Calculated properties

Within PBEsol on r²SCAN+rVV10 geometries, Zr-site co-substituted BaZrO3 perovskite (1 Al + 1 Nb, 8-f.u. cell) (lowest arrangement found, stress-free, space group Pm-3m, pseudocubic axes a ≤ b ≤ c) (remark: not checked against measurements) is found to have a mean Born effective charge of Al along a of 3.70 e, a mean Born effective charge of Al along b of 3.70 e, a mean Born effective charge of Al along c of 3.70 e, a mean Born effective charge of Nb along a of 7.61 e, a mean Born effective charge of Nb along b of 7.61 e and a mean Born effective charge of Nb along c of 7.61 e.